Ni4Al7Se2 (0001) in R-3m (spin-unpolarized) was studied in DFT (r2SCAN), where its E_surf equals 0.04 J m-2. Within r2SCAN+rVV10, CsTi3Bi4Se in P6/mmm is found to have a mass density of 7.47 g/cm³, an E_hull (compound itself excluded from the hull) of 88 meV atom⁻¹, a cohesive energy of 3.68 eV atom⁻¹ and a D(E_F) of 0.50 per eV per atom.